DFT results

## C$_{23}$H$_{15}$NO (P-1, #2)
r²SCAN+rVV10 results
hole eff. mass (21° from bc-plane normal): 5.0 mₑ
effective mass of holes at an angle of 17° to [1−1−1]: 16 mₑ
effective mass of holes at an angle of 15° to [11−1]: 50 mₑ

## Sr$_{2}$CmRuO$_{6}$ (P2$_{1}$/c, #14)
r²SCAN shifted to the HSE06 gap results
zero-frequency electronic refractive index: 2.54
ion-clamped dielectric constant: 6.47
n(589 nm): 2.72
zero-frequency electronic birefringence Δn(0): 0.023
refractive-index anisotropy at 589 nm: 0.144
photon energy at which the direct absorption coefficient reaches 1 μm⁻¹: 1.72 eV

## MnInAlF$_{6}$ (P312, #149)
r²SCAN+U results
m(Mn): 4.28 μ_B

## aluminum monoxycarbide (P-4m2, #115)
r2SCAN results
band-gap shift per unit pressure: 11.6 meV/GPa
theoretical derivative of the band gap with respect to ln V: -1.84 eV
theoretical V(∂E$_{g}$^dir/∂V): -1.60 eV
inverse volume compressibility: 159 GPa